Computed values

r2SCAN gives Sr3Pt3Al (Cmcm, No. 63) a calculated electronic band gap Eg with SOC included of 0.00 eV.